Simulation summary

| Formula | Space group | System | Method | Remark | Result |
|---|---|---|---|---|---|
| ReNi4 | I4/m | - | DFT (LDA) | doubtful | density of states within about 0.2 eV of the Fermi level 0.592 states/eV per atom |
| Cs2F6MnNa | Fm-3m, No. 225 | - | DFT-r2SCAN | - | density of states within about 0.2 eV of the Fermi level 0.503 states/eV per atom; spin polarisation near the Fermi level 100 %; largest spin moment on one atom 3.747 μB |
| delta-titanium mononitride | - | - | DFT-PBE | - | density of states within about 0.2 eV of the Fermi level 0.408 states/eV per atom; mean Fermi velocity 7.234 10⁵ m/s |
| ordered Sn0.5Si2Ge1.5C | Cm, No. 8 | (001)-plane biaxial strain: -2% | PBE+D3 | - | density of states within about 0.2 eV of the Fermi level 0.071 states/eV per atom |